First-principles data

Calculations on Ce2HLiO3 (space group Immm, #71) with DFT-HSE06 yield a high-frequency dielectric constant of 5.33, an optical refractive index of 2.31, a birefringence δ of 0.247, a below-gap reflectance of 0.156 and a high-frequency polarizability α∞ of 11.8 Å³ per formula unit.